HSE06 gives GdFe3O6 (space group P2_1/c, #14) a computed band gap with SOC of 2.80 eV.

HSE06 (with r²SCAN's spin-orbit coupling added) gives Cd17Ge2Te17 (space group Pmm2, #25) (gap: HSE06, wavelength: 589, thickness: 500) a computed band gap with SOC of 0.81 eV and a computed direct–fundamental bandgap difference ΔE_g with spin-orbit coupling (SOC) of 0.00 eV.

In experiments on Bi12TiO20 (I23), the band gap is 3.1 eV (sillenite, single crystal). HSE06 (with r²SCAN's spin-orbit coupling added) gives sillenite-type Bi12TiO20 (gap: HSE06, wavelength: 589, thickness: 500) a computed band gap with SOC of 3.24 eV and a computed direct–fundamental bandgap difference ΔE_g with spin-orbit coupling (SOC) of 0.28 eV.

r²SCANh gives YAu8Sc7S16 (space group Pm, #6) a computed band gap with SOC of 2.34 eV, a ρ of 6.10 g/cm3 and a decomposition energy ΔE_d (compound minus competing phases) of 67 meV per atom.